OH-terminated SiO₂(101) (α-cristobalite, single silanols, 4.9 OH nm⁻²), etch step (*CH2)2(*O)SiF + H(g) → (*CH2)2SiF• + *OH (H• breaking the Si-O back bond, from the O side; CH2 in place of two of the site's O neighbours), simulation box with 1.63 nm² in-plane area
functional: r²SCAN+rVV10
product O-H bond length (new bond): 0.97 Å